Calculated properties

- dehydrated surface of amorphous SiO₂ bearing strained, exposed Si centers and 1.4 free OH groups per square nanometer, reaction [C6H6N]* + Ru(tmm)(CO)3 → [C6H6N]Ru(tmm)(CO)2* + CO (Ru(tmm)(CO)3 = tricarbonyl(trimethylenemethane)ruthenium) at a full inhibitor layer of aniline (bound by aniline → C6H6N* + H*; 1.4 per nm²), 1.45 nm² supercell, gas pressure 10 Pa: transition-state theory on HSE06-D3(BJ)//r2SCAN+rVV10 (remark: not checked against measurements; an unconfirmed saddle; one patch of a glass that a learned potential made; the slab has a lower form; with estimated vibrations) common logarithm of the forward reaction rate coefficient (per second, from the adsorbed state) at 250 °C -5.1